First-principles data

compound & symmetry & case & method & volume [Å³/atom] \\
\hline
In3PAs2 & Pmm2, No. 25 & +2% biaxial strain in the (001) plane & MACE-MPA-0 (machine-learned potential) & 29.0 \\
VReIr6 & P-6m2, No. 187 & - & PET-OMat-S (machine-learned potential) & 14.3 \\
HfWSi4 & Amm2, No. 38 & - & PET-OMat-S (machine-learned potential) & 15.2 \\
In4PAsSb2 & P3m1 & - & PET-MAD-S 1.6 (machine-learned potential) & 30.9 \\